gaseous Nb(SH)3 (name: tris(sulfanyl)niobium) was studied in ωB97X-D3(BJ) (remark: the neutral has a lower form), where its r(Nb-S) (center to ligand) equals 2.342 Å, its smallest sulfur–niobium–sulfur angle equals 114 deg and its ∠(S–Nb–S)_max equals 121 deg.